DFT results

orthorhombic HfGe [Pnma, No. 62] | r2SCAN | formation energy: -0.69 eV per atom
thortveitite-type magnesium pyroarsenate [C2/m, No. 12] | r2SCAN | formation energy: -2.05 eV per atom
CrAl15Sb12As4 [R3m] | r2SCAN+rVV10 | formation energy: -0.26 eV per atom
orthorhombic IrNb [Pmma, No. 51] | r2SCAN | formation energy: -0.59 eV per atom